We ran vdW-DF2 on Ni3CuAl2 (Cmmm) and found that its near-Fermi-level density of states (DOS, window half-width ≈ 0.4 eV) is 0.459 states/eV per atom.